Computed values

Compound & Space group & Functional & Result \\
\hline
Mg$_3$LiTlO$_4$ & Cm & DFT (PBEsol) & calculated energy gap 2.72 eV \\
ZnPd$_5$Se & P4/mmm & r2SCAN meta-GGA & mean density of states in a window of roughly ±0.2 eV centred on E$_F$ 0.271 states/eV per atom \\